Compound & Case & Theory & Remark & Result \\
\hline
regular Si-Si bond near the SiO$_{2}$/Si$_{0.5}$Ge$_{0.5}$(001) interface with Si$_{0.5}$Ge$_{0.5}$ strained to Si & 1.6 Å into the Si0.5Ge0.5 from interface 1, total charge 0, reaction: Si-Si + HCl → Si-Cl + H-Si & DFT-r2SCAN & one path at one site in one model; not checked against measurements & initial-state energy relative to the isolated neutral site and gas-phase HCl 0.51 eV; formation energy of the final state from the neutral site and gas-phase HCl 1.01 eV \\
V_O near the orthorhombic Hf$_{0.5}$Zr$_{0.5}$O$_{2}$(100)/amorphous Al$_{2}$O$_{3}$ interface & z = 0.1 Å into a-Al$_{2}$O$_{3}$ (z = 0 at interface 2), bonding neighbors: 2 Al, 1 Hf, 1 Zr & DFT-HSE06 & one site in one model & net magnetic moment (spin only) in charge state +2 0.00 Bohr magnetons; d$_{min}$(Al-Hf) across the vacancy, q = +2 3.17 Å \\
a free-standing (-111) film of 5 cation layers cut from monoclinic (P21/c) Hf0.5Zr0.5O2 & Hf and Zr in alternate planes, with 4 × (O replaced by 2 F) on each face per 44 Å² cell & r2SCAN on r2SCAN+rVV10 geometries & not checked against measurements & absolute electrostatic potential energy difference between the vacuum regions on either side of the slab 0.03 eV \\
the reaction CH3CH(CH3)OH* → CH3CH(CH2)OH* + H* on Ru(0001) precovered with 0.6 cymene per nm² & 1.59 nm² cell, cymene: p-cymene & rev-vdW-DF2 & this method missed its lab check on clean surfaces' barriers & E$_{a}$ from the adsorbed reactant 0.69 eV \\